First-principles data

Compound & Space group & Functional & Seebeck coefficient S of the undoped material in its most conductive direction at 900 K [uV/K] & Intrinsic S at T = 900 K along the principal axis with the second-largest σ [uV/K] & Thermoelectric power of the undoped crystal along its least conducting principal axis at 900 K [uV/K] \\
\hline
Ba$_3$SrCa$_2$Te$_6$ & C2/m, monoclinic & HSE06+SOC & -296 & -298 & -287 \\